{"formula": "Nb2N (niobium subnitride)", "sg": "P-31m", "case": "Be_i", "xc": "DFT-r2SCAN", "q_Bader(Be) [e]": 0.41, "local magnetic moment on Be [μB]": 0, "relaxation volume ΔV_rel [Å3]": 7.8, "shortest Be-Nb interatomic distance [angstrom]": 2.25, "shortest Be-N interatomic distance [angstrom]": 2.58}
{"formula": "TiSi2 (titanium disilicide)", "sg": "Cmcm", "case": "interstitial Be diffusion, b > c > a", "xc": "DFT-r2SCAN", "Bader charge of Be in the lowest-energy configuration [e]": 1.47, "magnetic moment of Be in the lowest-energy state [μB]": 0, "ΔV_rel (ground state) [Å3]": 9.8, "shortest Be–Si interatomic distance in the most stable configuration [angstrom]": 2.08, "shortest Be–Ti interatomic distance in the most stable configuration [angstrom]": 2.70}